Calculated properties

WNb₂Hf₂C₅ [R3m], R3m order with 30% unlike pairs; PET-OMAD-S (machine-learned potential); formation enthalpy -0.7 eV/atom
C₆H₈Cl₄Hg₂N₂ [P1̄]; r²SCAN+D4; formation enthalpy -0.3 eV/atom
Bi₂ZnBa [I4/mmm]; DFT (PBEsol); formation enthalpy -0.5 eV/atom
rhombohedral TiBaO₃ [R3m]; r2SCAN meta-GGA; formation enthalpy -3.5 eV/atom; vs lab value: TiBaO3 (P4mm): formation enthalpy -1659.8 kJ/mol (298 K)
InB₅P₃Sb₃ [P3m1]; r2SCAN meta-GGA; formation enthalpy 0.1 eV/atom
CdAu₂SiSe₄ [Pmn2₁]; r2SCAN meta-GGA; formation enthalpy -0.3 eV/atom
BaSrAs [I4/mmm]; optB88-vdW (remark: doubtful: it includes the strain energy of another functional's geometry); formation enthalpy -0.9 eV/atom
HgAu₂SiSeTe₃ [P1]; DFT (PBEsol); formation enthalpy 0.0 eV/atom
AlLa₃Mg₂O₈ [Amm2]; r2SCAN meta-GGA; formation enthalpy -3.1 eV/atom
GaPdBa [P2₁/c]; DFT (PBEsol); formation enthalpy -0.6 eV/atom
Cd₈RhU₂ [P4/mmm]; HSE06 hybrid DFT (remark: doubtful: it includes the strain energy of another functional's geometry); formation enthalpy 0.1 eV/atom
Ti2VReS8 [Imm2]; rVV10; formation enthalpy -1.1 eV/atom
MgCa₂Te₃ [Immm]; DFT (PBEsol); formation enthalpy -1.4 eV/atom
Mg₅SSeTe₃ [R3m]; PET-MAD-S 1.6 (machine-learned potential); formation enthalpy -1.2 eV/atom
YNiLi [Pmma]; DFT (PBEsol); formation enthalpy -0.2 eV/atom
HfGeSi2O8 [I-4m2]; LAK; formation enthalpy -2.8 eV/atom
HfAg₂Rb₂S₄ [C222]; revTPSS (remark: doubtful: it includes the strain energy of another functional's geometry); formation enthalpy -1.0 eV/atom
GaSc₂YN₄ [Cm]; PET-OMat-S (machine-learned potential); formation enthalpy -1.4 eV/atom
Co₆Hf₄Mg₃Li [Pm]; PET-OMat-S (machine-learned potential); formation enthalpy 0.0 eV/atom
Li₆H₂ClF₃ [Cm]; r2SCAN meta-GGA; formation enthalpy -2.0 eV/atom
Al₄RuRh₂ [R3m]; MACE-MPA-0 (machine-learned potential); formation enthalpy -0.4 eV/atom
MgCu₃ [Pm3̄m]; r2SCAN meta-GGA; formation enthalpy 0.0 eV/atom
Zr3NbAl2C2 [P-3m1], P-3m1 order with 17% unlike pairs; r2SCAN meta-GGA; formation enthalpy -0.7 eV/atom
CdAgPS₄ [I4̄]; TPSS (remark: doubtful: it includes the strain energy of another functional's geometry); formation enthalpy -0.3 eV/atom